With r²SCAN+rVV10, we obtain for lone sodium atom on a free-standing one-layer h-BN membrane with a 21.8° pentagon/heptagon tilt grain boundary of the N-N bonded type (at its adsorption site for approach from above) an atoms-in-molecules (AIM) charge on Na of 0.14 e, a Hirshfeld spin moment of Na of 0.79 μ_B, a total magnetic moment of 1 μ_B, a shortest Na-N distance of 3.54 Å and a shortest Na-B distance of 3.84 Å.

With r²SCAN, we obtain for Na in an interstitial site at the coherent twin boundary with (111) twin plane in B1 N1 (F-43m, cubic) (rotation twin, q = +1) a Bader charge on Na at the most stable fault site of 0.76 e, a nearest-neighbor distance of Na at the most stable fault site of 1.825 Å, a QTAIM charge of Na at a site remote from the fault of 0.75 e and a nearest-neighbor distance of Na far from the fault of 1.786 Å.

Calculations on one Na atom on a free-standing trigonal-prismatic (1H) MoS$_{2}$ monolayer missing one S atom from its upper face (at its adsorption site for approach from above) with r²SCAN+rVV10 yield an atoms-in-molecules (AIM) charge on Na of 0.89 e, a Hirshfeld spin moment of Na of 0.01 μ_B, a total magnetic moment of 1 μ_B and a shortest Na-Mo distance of 3.30 Å.

Calculations on Na_Cd at the (0001) I2 stacking fault in Cd1 S1 (P6$_{3}$mc, hexagonal) (q = -1) with r²SCAN yield a Bader charge of Na at the site nearest the fault plane of 0.84 e, a shortest interatomic distance from Na at the site adjacent to the fault plane (closest site) of 2.652 Å, a QTAIM charge of Na at a site remote from the fault of 0.84 e and a nearest-neighbor distance of Na far from the fault of 2.653 Å.

With r²SCAN+rVV10, we obtain for one sodium atom on an unsupported 1T-phase PtS$_{2}$ monolayer with one sulfur vacancy on the upper side (adsorption site on approach from below) an atoms-in-molecules (AIM) charge on Na of 0.90 e, a Hirshfeld spin moment of Na of 0.00 μ_B, a total magnetic moment of 1 μ_B, a shortest Na-S distance of 2.77 Å and a shortest Na-Pt distance of 3.09 Å.

With r²SCAN, we obtain for Na diffusion via vacancies in Si2 Ta1 (P6$_{2}$22, hexagonal) (on the Si sublattice, in a pair with one Si vacancy) a q$_{Bader}$(Na) at the transition state of 0.71 e, a transition-state sodium magnetic moment of 0.0 μ_B, a relaxation volume at the saddle point of 8.7 Å^3, a nearest sodium-silicon distance at the transition state of 2.60 Å and a nearest sodium-tantalum distance at the transition state of 2.68 Å.

With r²SCAN, we obtain for substitutional sodium on an tantalum site in a-Ta$_{75}$Si$_{25}$ (avg. over sites) (remark: a learned potential made the glass) an atoms-in-molecules (AIM) charge on Na of 0.71 e, a Bader atomic volume of Na of 6.7 Å^3, a magnetic moment on Na of 0.0 μ_B and a distance between Na and the closest atom of 2.54 Å.

Calculations on an interstitial Na in PSG, P/Si = 0.125 (defect charge +1, ensemble average over cells) with r²SCAN (remark: the glass is a bond-switching model) yield a Bader atomic charge of Na at the TS of the hop of 0.93 e, a net spin moment at the migration saddle point of 0 μ_B, a minimum Na–neighbour separation at the saddle point of the migration path of 2.35 Å and an elastic strain energy of the glass network at the migration transition state of 0.37 eV.

With r²SCAN (VASP), we obtain for interstitial Na at the I3 (T2) stacking fault on (0001) in Si (P6$_{3}$/mmc, hexagonal) (q = +1) a net Bader charge on Na at the most stable site in or next to the fault of 0.8 e, a closest sodium–silicon contact at the energetically preferred site in or adjoining the fault of 2.617 Å, a QTAIM charge of Na at a site remote from the fault of 0.8 e and a minimum Na–Si distance far from the fault plane of 2.618 Å.

With r²SCAN, we obtain for Na dissolved interstitially in a-SiCN:H with 21% H (charge state q = +1, lowest-energy site per supercell, averaged over supercells) (remark: the glass is a bond-switching model; the guest binds to a flaw of the glass in some cells) an atoms-in-molecules (AIM) charge on Na of 0.89 e and a total magnetic moment of 0 μ_B.

Calculations on Na migration by the vacancy mechanism in MoSi2 (I4/mmm) (on Si's site, paired with a vacancy of Si) with r²SCAN yield a q$_{Bader}$(Na) at the transition state of 0.73 e, a transition-state sodium magnetic moment of 0.03 μ_B, a relaxation volume at the saddle point of 5.9 Å^3, a nearest sodium-silicon distance at the transition state of 2.62 Å and a nearest sodium-molybdenum distance at the transition state of 2.65 Å.

With r²SCAN, we obtain for an interstitial sodium atom at an extrinsic-type stacking fault lying in the (111) plane of C1 Si1 (F-43m, cubic) (q = +1) a net Bader charge on Na at the most stable site in or next to the fault of 0.75 e, a nearest-neighbor distance of Na at the lowest-energy site in or adjacent to the fault of 2.088 Å, a QTAIM charge of Na at a site remote from the fault of 0.73 e and a nearest-neighbor distance of Na far from the fault of 1.987 Å.